Simulation summary

r2SCAN meta-GGA run on Pb2GeTa4O13 (111) (P21, monoclinic) finished: surface energy = 0.97 J/m²
r2SCAN meta-GGA run on YSc6Se8 (Immm, orthorhombic) finished: volume = 22.1 Å³ per atom
HSE06 hybrid DFT run on Be2Si5N8 (P21/m, monoclinic) finished: calculated band gap = 5.80 eV
r2SCAN meta-GGA run on CaLaSe2 (P4/mmm), spin-orbit: if heavy finished: resistivity at 300 K of a square wire 8 nm wide in r2SCAN, with any correction for spin-orbit coupling = 38.5 μΩ cm